First-principles data

MS-PBEl predicts that Hg1 K2 Te2 (110) [C2/m, #12] (14.6 Å film) has a valence band maximum below the vacuum level of 3.43 eV.